Computed values

ωB97X-D3(BJ) gives the reactant complex of the gas-phase reaction Ru(tmm)(CO)2 + Si(CH3)(OSiH3)3 → Ru(Si(OSiH3)3)(CH3)(tmm)(CO)2 (singlet; second reactant: a molecular model of a methyl; surface modeled: a low-k organosilicate; tmm: trimethylenemethane) a C-Si Mayer bond order (additional bond between the two reactants) of 0.14 and a total Hirshfeld charge on the first reactant's atoms of 0.15 e.
ωB97X-D3(BJ) gives the transition state of the gas-phase reaction Hf(CH3O)3Cp + cyclo[NHSiH2NHSiH2] → Hf(NHSiH2NHSiH2(cyclo[CHCHCHCHCH]))(CH3O)3 (singlet path; second reactant: a molecular model of a silazane ring of two Si; surface modeled: silicon nitride) (remark: another of the model's groups binds in the highest saddle, which may lie too low) a C-Si Mayer bond order (additional bond between the two reactants) of 0.36 and a total Hirshfeld charge on the first reactant's atoms of 0.00 e.